Simulation summary

- (110) Co3Hf2Zr surface (space group P4/mmm), 8.8 Å thick layer: r²SCAN (remark: doubtful) largest spin moment on one atom 1.411 μB
- F3O2Re (space group P21/c), point defect Cl(O) (site 2 of 2), substituted fraction x = 1/16: r2SCAN+rVV10 (remark: doubtful: the result may have an error that comes from the set-up or the analysis) largest spin moment on one atom 0.414 μB
- (11-20) O3-CoNaO2 surface, 5.8 Å thick layer: PBEsol largest spin moment on one atom 1.495 μB
- AcHgIO6 (space group P312), neutral point defect F(i), calculated in a cell of 27 atoms: r²SCAN largest spin moment on one atom 0.150 μB
- CrRh2, (010) film, about 14 Å thick ({10-10} on the underlying hexagonal axes), with Ni for the outermost Rh: PBEsol (remark: doubtful) largest spin moment on one atom 0.237 μB
- (001) tetragonal GdNbO4 surface, 5.5 Å thick layer: N12 largest spin moment on one atom 6.736 μB
- La4O12Ti3 (space group R-3), point defect Mo(Ti) (site 2 of 2), substituted fraction x = 1/6: r²SCAN (remark: doubtful: differences from other cells or methods may come from unequal k-meshes, smearings or other settings) largest spin moment on one atom 1.049 μB
- Mg2NiO3 (space group P-3m1): PBEsol largest spin moment on one atom 1.554 μB
- NiB4O7 (space group Cmcm): LDA largest spin moment on one atom 1.600 μB
- B2CuO5Ra (space group C2): PBEsol+SOC largest spin moment on one atom 0.581 μB, largest orbital moment on one atom, in size 0.036 μB
- Cl3CrRb (space group C2/c), point defect Bi(Cr) (site 2 of 2), substituted fraction x = 1/8: r²SCAN (remark: not the ground state) largest spin moment on one atom 3.578 μB
- CsNiI3 (space group P63/mmc): HSE06 (remark: not the ground state) largest spin moment on one atom 1.559 μB